DFT-r2SCAN run on B3 AlP, Se_P, 1 of 27 replaced (remark: doubtful) finished: substitutional energy = 0.54 eV